Calculated properties

With r2SCAN, for the best-conducting or the mean polarisation, we obtain for cubic Co2ZnSi in Fm-3m (remark: above a zero of ε1 at 1.79 eV that is too damped to count) a first plasmon energy Ep (best-conducting or mean polarisation) of 20.48 eV.

With r2SCAN+rVV10, for the best-conducting or the mean polarisation, we obtain for Dy5Ni2In4 in Pbam (remark: above a zero of ε1 at 1.23 eV that is too damped to count) a first plasmon energy Ep (best-conducting or mean polarisation) of 13.32 eV.

With r2SCAN, for the best-conducting or the mean polarisation, we obtain for orthorhombic Hf5C4N in Immm (remark: above a zero of ε1 at 1.21 eV that is too damped to count) a first plasmon energy Ep (best-conducting or mean polarisation) of 21.67 eV.

Calculations on InNb3N4 in Pm-3m (wavelength: 633, thickness: 10) with PBEsol, for the best-conducting or the mean polarisation (remark: above a zero of ε1 at 2.87 eV that is too damped to count) yield a first plasmon energy Ep (best-conducting or mean polarisation) of 13.80 eV.

With r2SCAN, for the best-conducting or the mean polarisation, we obtain for Pr12Ni6Zn in Im-3 (remark: above a zero of ε1 at 0.43 eV that is too damped to count) a first plasmon energy Ep (best-conducting or mean polarisation) of 11.62 eV.

With r2SCAN, for the best-conducting or the mean polarisation, we obtain for trigonal TiTa2C3 in P-3m1 (remark: above a zero of ε1 at 2.07 eV that is too damped to count) a first plasmon energy Ep (best-conducting or mean polarisation) of 23.36 eV.

Calculations on cubic Ni3Si (trinickel silicide) in Pm-3m with r2SCAN, for the best-conducting or the mean polarisation (remark: above a zero of ε1 at 0.23 eV that is too damped to count) yield a first plasmon energy Ep (best-conducting or mean polarisation) of 20.31 eV.

With r2SCAN, for the best-conducting or the mean polarisation, we obtain for orthorhombic Ti3Nb2B6 in Cmmm (remark: above a zero of ε1 at 1.40 eV that is too damped to count) a first plasmon energy Ep (best-conducting or mean polarisation) of 9.57 eV.

With r2SCAN, for the best-conducting or the mean polarisation, we obtain for orthorhombic Co2Ge (dicobalt germanide) in Pnma (remark: above a zero of ε1 at 1.22 eV that is too damped to count) a first plasmon energy Ep (best-conducting or mean polarisation) of 21.42 eV.

Calculations on cubic Zr4Zn2O in Fd-3m with r2SCAN, for the best-conducting or the mean polarisation (remark: above a zero of ε1 at 0.55 eV that is too damped to count) yield a first plasmon energy Ep (best-conducting or mean polarisation) of 15.84 eV.

Calculations on rhombohedral La4Te3S in R-3m with r2SCAN, for the best-conducting or the mean polarisation (remark: above a zero of ε1 at 1.92 eV that is too damped to count) yield a first plasmon energy Ep (best-conducting or mean polarisation) of 10.58 eV.

With r2SCAN, for the best-conducting or the mean polarisation, we obtain for trigonal HgSbAs in P3m1 (remark: above a zero of ε1 at 1.26 eV that is too damped to count) a first plasmon energy Ep (best-conducting or mean polarisation) of 14.59 eV.